Calculated properties

crystal & space group & system & theory & remark & result & experimental value \\
\hline
In₄TeS₃ & C2/m & Cm order with 0% unlike pairs & r2SCAN & - & E_f -0.59 eV atom⁻¹ & - \\
CuPdSn₆ & R3̄ & - & PBEsol & - & electronic DOS in a window of about ±0.2 eV centered on the Fermi energy 0.409 states/eV per atom & - \\
NaAlTiSe₄ & I4̄ & - & r2SCAN & - & calculated energy gap 1.81 eV & - \\
InScGe₂O₇ & C2 & on the lattice of YScGe2O7 & PBEsol & - & polycrystalline shear wave velocity 3.258 km s⁻¹; Debye temperature derived from elastic moduli 461.6 K & - \\
CrAs2Se6 & R3 & - & rev-vdW-DF2+SOC & - & total magnetic moment per atom 0.23 μB per atom & - \\
η-AuSn4 & Ccce & started as Ccce & LAK & doubtful: it includes the strain energy of another functional's geometry & E_f 0.22 eV atom⁻¹ & AuSn4 (η, PtSn4 type, Aea2): formation enthalpy = -39.5 kJ/mol, or -0.0819 eV/atom \\
CaMg5Se6 & C2/m & - & PBEsol & - & E_f -1.38 eV atom⁻¹ & - \\
Hf2CSb & P63/mmc & - & r2SCAN & - & unit-cell parameter a 3.424 Å; c 13.67 Å; volumetric mass density 11.75 g/cm3; average nearest-neighbor distance 2.475 Å & - \\
Cu₂CdSnTe₄ & I4̄2m & +3% uniaxial strain along [110], other dimensions held & CHGNet 0.3.0 (machine-learned potential) & - & E(ε) − E(0) 4.570 meV/atom; longitudinal stress in uniaxial tension (+) or compression (−) 1.587 GPa & - \\
Cs₃VTe₄ & I4̄3m & - & PBEsol & doubtful & direction-averaged optical dielectric constant 5.541; mean long-wavelength refractive index 2.354 & - \\
BaTlO₃ & Pm3̄m & - & PBEsol & - & V/N 15.6 A^3/atom & - \\
GaAl4PAs4 & R3m & - & PBEsol & - & me* 0.33 m₀ & - \\